Mn₂MoGe (Fm-3m, cubic) was studied in GGA-PBEsol, where its modulus of elasticity in shear equals 106 GPa and its elastic modulus equals 281 GPa.
Fe₆In₇GaO₂₁ (P6₃/m, hexagonal) (transition: Néel) was studied in HSE06 fit to orders, where its Curie–Weiss temperature ΘCW from a spin-model fit to HSE06 energies of magnetic orders equals -846 K.
CuTiO₂ (Pmma, orthorhombic) was studied in r²SCAN+U, where its volumetric mass density equals 5.13 g cm⁻³, its energy relative to the most stable decomposition products equals 48 meV atom⁻¹ and its density of states at the Fermi energy equals 0.10 per eV per atom.
Mg2Sc2Te5 (Cm) was studied in PET-MAD, harmonic, on a structure that the potential relaxed and DFT didn't, where its minimum optical mode frequency at Γ from a machine-learning force field (MLFF, imaginary modes negative) equals 17 1/cm, its ω_max(Γ) (MLIP, no LO-TO splitting) equals 287 1/cm, its phonon ω_min over cell-doubling q (ML potential, < 0 if imaginary) equals 9 1/cm, its frequency of the most unstable phonon mode with a machine-learned interatomic potential (negative, or 0 if all modes are stable) equals 0 1/cm, its highest phonon wavenumber calculated with a machine-learning force field equals 287 1/cm and its average phonon frequency from a machine-learning interatomic potential equals 135 1/cm.
Within r²SCAN+U, AgFe₂F₈ (Pmna, orthorhombic) is found to have a total magnetic moment per atom of 0.00 μ_B/atom.
Within r²SCAN, ordered In₀.₁₂₅Ga₀.₈₇₅As (F-43m, cubic) is found to have a modulus of elasticity in shear of 44 GPa and an elastic modulus of 109 GPa.
Sb2Te2S (R-3m) was studied in rev-vdW-DF2, where its volume equals 29.8 Å3/atom.
LaTa₂NbN₆ (Pnma, orthorhombic) was studied in HSE, where its theoretical minimum direct band gap equals 2.27 eV and its volumetric mass density equals 8.52 g cm⁻³.